- neutral I atom interacting with a neutral Xe atom in vacuum, lowest-energy state found, ratio of the interatomic potential to the unscreened nuclear repulsion: scalar-relativistic r2SCAN (remark: not checked against measurements) V(r)/[Z₁Z₂e²/(4πε₀r)] at a separation of 1.4 Å 0.00283, V(r)/[Z₁Z₂e²/(4πε₀r)] at a separation of 1.5 Å 0.00218, V(r)/[Z₁Z₂e²/(4πε₀r)] at a separation of 1.6 Å 0.00167, V(r)/[Z₁Z₂e²/(4πε₀r)] at a separation of 1.8 Å 0.000992, V(r)/[Z₁Z₂e²/(4πε₀r)] at a separation of 2 Å 0.000572, V(r)/[Z₁Z₂e²/(4πε₀r)] at a separation of 2.2 Å 0.000320
- RbC<sub>8</sub> (space group Fddd), structure optimized with r2SCAN, axes chosen so that c > b > a: r2SCAN + SOC + Boltzmann transport with a constant mean free path (remark: not checked against measurements) orbital MR (B ⊥ I, Bλ = 100 T nm, three-axis average) 1.5 %, orbital MR (B ⊥ I, Bλ = 1000 T nm, three-axis average) 51 %, longitudinal orbital MR (three-axis average, field × mean free path = 100 T nm) 0.82 %, longitudinal orbital MR (three-axis average, field × mean free path = 1000 T nm) 22 %
- hydrogen-terminated silicon (111) with one hydrogen atom on every surface atom, band of the Si-H stretch of SiH bonded to three Si (4 modes per cell) at the reacting site before the step Si-H* + MoO2Cl2 → Si-MoO2Cl* + HCl, 1.2 nm² surface cell: DFT (PBEsol) (remark: not checked against measurements) IR band intensity per simulation cell (electric field along the surface normal) 46 km/mol
- interstitial O at the metastable form of the coincidence interface of Si-terminated NiSi2(111) with O-terminated α-quartz SiO2(0001), one impurity atom per 0.88 nm², near-coincidence match of 7:4 surface cells, in-plane rotation 19.1°, misfit accommodated by straining SiO<sub>2</sub> 2.4% and 2.4%: DFT (PBEsol) (remark: not checked against measurements; an idealized interface, with no sites tried inside the SiO2; the partner has distorted; the clean interface may be only metastable) interstitial segregation energy from bulk NiSi<sub>2</sub> at the lowest-energy segregation site (negative if exothermic) -3.15 eV
- wurtzite AlN (space group P63mc), Si on Al's site, charge +1, no free-carrier scattering, 1e20 defects/cm³, averaged over directions: HSE06 (partly with r2SCAN force constants) + T-matrix and Boltzmann transport (remark: the same calculation in r2SCAN missed its lab check on dopants that give free carriers; the defect's scattering is probably a little low) LTC at 300 K with the defect modelled solely by changes in interatomic force constants 302 W/m·K
- gaseous HfCl2: ωB97M(2)//PBE0-D3(BJ) singlet–triplet splitting, E<sub>T</sub> − E<sub>S</sub> 39.9 kJ mol⁻¹
- In_3 cluster adsorbed on Mo(110), not reacted with the substrate: DFT (PBEsol) (remark: the same calculation in r2SCAN+rVV10 missed its lab check) energy of the heaped or upright form less the flat-lying form 1.40 eV
- in-plane C_Se + V_Se pair in a suspended 2H-WSe<sub>2</sub> monolayer: rev-vdW-DF2 (remark: not checked against measurements) binding energy E<sub>b</sub> (neutral pair from neutral constituents, positive means attraction) -0.02 eV
- the reaction SiH3OC(CH3)(CHC(CH3)(O))* → SiH2OC(CH3)(CHC(CH3)(O))* + H* on Co(0001): harmonic transition-state theory on r2SCAN+rVV10//rev-vdW-DF2 (remark: the same calculation in rev-vdW-DF2 missed its lab check on barriers; the path may rise further; it probably has a faster way to split; only an estimate, as no saddle converged; further bonds break past the saddle) base-10 logarithm of the per-site reverse rate constant in s⁻¹ at 300 °C and unit coverages -9.6, log10 of the reactive sticking probability at 300 °C 0.0
- SrRuO<sub>3</sub>/t-BaTiO<sub>3</sub> (P4mm)/SrRuO<sub>3</sub> (001) junction with SrO-terminated electrodes at zero bias (short circuit), 13 cation planes thick, ending in TiO2, cubic perovskite SrRuO3 strained to fit the film, abrupt single-domain model, at the interface that the polarization points away from: r2SCAN+rVV10 (remark: not checked against measurements) distance between the film's outermost cation plane and the first electrode plane 1.94 angstrom, Δz<sub>buckling</sub> (first electrode layer) 0.04 angstrom, σ<sub>Bader</sub> (electrode half next to the interface) 1.53 e/nm², average Bader charge of the film's outermost O atoms -1.31 e, max. height of film O above the film's terminating cation layer 0.08 angstrom
- tin-doped HfO<sub>2</sub>, monoclinic P21/c polymorph, 18.8% cation-site doping, fully relaxed Hf<sub>26</sub>Sn<sub>6</sub>O<sub>64</sub> supercell, one special quasi-random structure: r2SCAN meta-GGA (remark: not checked against measurements) shortest pseudocubic lattice parameter 5.124 angstrom, pseudocubic lattice parameter b<sub>pc</sub>, with a<sub>pc</sub> ≤ b<sub>pc</sub> ≤ c<sub>pc</sub> 5.131 angstrom, long-axis lattice parameter of the pseudocubic cell 5.351 angstrom
- pyridine adsorbed on bare TiN(111), ending in Ti, intact molecule, surface coverage 1.08 nm^-2: r2SCAN+rVV10 (remark: this method missed its lab check; may include a change of the slab's magnetic state; the slab's magnetism is unchecked; the slab's magnetism is probably much exaggerated) E<sub>ads</sub> (negative for stable adsorption) -4.86 eV
- NiCl<sub>2</sub> (10-14), reaction Ni* + Cl* + iPrOH(g) → Ni(OiPr)* + HCl(g) at a top Ni atom (originally bonded to 5 Cl), 1.44 nm² supercell: r2SCAN+rVV10 (remark: not checked against measurements) ligand-uptake reaction energy 0.48 eV
- Cl at an interstitial site in a-InGaZnO<sub>4</sub>, at a site where it rests at charge -1 as a chloride ion, with Cl bonded to In at 2.47 Å, In at 2.68 Å, Zn at 2.70 Å, In at 2.82 Å, Fermi level at the conduction band minimum, against ½Cl2: r2SCAN meta-GGA (remark: a learned potential made the glass; not checked against measurements; one site in one model) E<sub>form</sub>, charge state -1 -0.67 eV
- reaction Ni(CH2CHCH2)(Cp)* → Ni(cyclo[CCHCHCHCH])(CH2CHCH2)* + H* on Al/Ni-terminated NiAl(110) precovered with 12.8 Al per nm², supercell area of 0.94 nm²: r2SCAN+rVV10//rev-vdW-DF2 (remark: this method puts whole depositions too far uphill; the surface itself rearranges; an adsorbed state may be short-lived) Δ<sub>r</sub>E for separately adsorbed species -1.12 eV
- hcp Ru(10-10) roughened by 0.5 monolayer of its own atoms on random lattice sites and then under a thin melt-quenched RuO2 layer, overlayer of 42 atoms/nm², averaged over 2 samples, substrate cut with a first interlayer spacing of 0.78 Å, surface cell area 92 Å²: r2SCAN + Boltzmann transport (remark: this method missed its lab check; a learned potential made the layer) surface diffuseness 1 − p (0 = fully specular) 0.825, ⟨Δρ·d⟩ per surface, average over current directions, thick film 5.58 μΩ cm nm, thickness-normalized surface resistivity contribution, Δρ·t per surface, thick film, [1-210] current direction 7.64 μΩ cm nm, thickness-normalized surface resistivity contribution, Δρ·t per surface, thick film, [0001] current direction 3.53 μΩ cm nm
- quartz (SiO<sub>2</sub>) (space group P3<sub>2</sub>21), P<sub>Si</sub>-H<sub>i</sub>, charge 0, C1 symmetry, local vibrational mode: the highest of 6, mainly a stretch of P-H: r2SCAN meta-GGA H→D isotope shift of the defect's harmonic vibrational frequency -689.0 1/cm, harmonic H/D frequency ratio with the defect's H replaced by D 1.393
- a shorted capacitor of wurtzite Al0.67Sc0.33N (0001) between Ir(110) electrodes, 8 cation planes thick, ordered alloy with zigzag chains of the rarer cation, fcc Ir strained to fit the film, abrupt single-domain model: HSE06 band edges on the r2SCAN+rVV10 line-up (remark: this method missed its lab check) electron Schottky barrier height with polarization pointing away from the interface 2.16 eV, n-type SBH (polarization into the interface) 1.51 eV, hole injection barrier at the electrode from which the polarization points away 1.89 eV, hole Schottky barrier height with polarization pointing toward the interface 2.54 eV
- polar orthorhombic (Pca21) Hf0.5Zr0.5O2 with Ba on 6.25% of the cation sites and compensating vacancies on 3.12% of the O sites, (001) film at +2% biaxial strain, one quasi-random Hf15Zr15Ba2O62 cell: r2SCAN+rVV10 average AIM (Bader) charge of Ba 1.54 e, average AIM (Bader) charge of Hf 2.72 e, average AIM (Bader) charge of Zr 2.68 e, average AIM (Bader) charge of O -1.36 e
- 2L α-In<sub>2</sub>Se<sub>3</sub> (AbBcA/BaCcB, tetrahedral sides outward), biaxial strain of -1%, stacking sequence read from the bottom up, capital letters denote anions: r2SCAN+rVV10 (remark: not checked against measurements; a layer's own planes slip at some shifts, so it may keep its form only by symmetry) interlayer distance between facing atomic planes 3.095 angstrom, electrostatic potential difference (vacuum above minus vacuum below) 16.8 mV, interlayer C-mode frequency (rigid-layer approximation) 12.0 1/cm, wavenumber of the rigid-layer breathing mode 21.1 1/cm, change in average atomic-site electrostatic potential from the bottom layer to the top layer 16.6 mV, electron transfer from the bottom layer to the top layer -0.59 ×10¹² cm⁻²
- Ge (space group Fd-3m), interstitial Pd at the coherent twin boundary on (111), charge 0: PBEsol on rescaled r2SCAN geometries (VASP) (remark: not checked against measurements; the reference site may not be converged) segregation energy at the lowest-energy site in the fault (negative = bound) -0.074 eV
- bare α-Al2O3(0001), F atom (bonded to Al of the surface) of reacted CF2 (split into CF (on Al and O) and F (on Al)), coverage 0.73 per nm²: r2SCAN+rVV10 (remark: other products may be lower) F–Al bond length to the surface 1.65 angstrom, Δz above the uppermost heavy atom of the adsorbate-free surface 2.4 angstrom
- reaction B(CF<sub>3</sub>)(g) + e⁻ → B⁺(g) + CF<sub>3</sub>⁻(g) + e⁻: PBE0-D3(BJ)//ωB97X-D3(BJ) (remark: not checked against measurements) 0 K thermochemical threshold energy 10.34 eV
- hydroxylated anatase TiO2(001), with 4.7 terminal OH per nm², reaction O-H* + HfCl4 → O-HfCl3* + HCl (first ligand exchange), 1.28 nm² cell: ωB97M-V//r2SCAN+rVV10 (remark: r2SCAN+rVV10 missed its lab check on barriers; a lower path may exist) ΔE‡ (from the adsorbed state) 0.89 eV, transition-state energy relative to the separated reactants -0.60 eV, E<sub>a</sub>,rev (from adsorbed products) 0.57 eV, overall energy barrier including desorption (largest rise from any state to a later one) 0.89 eV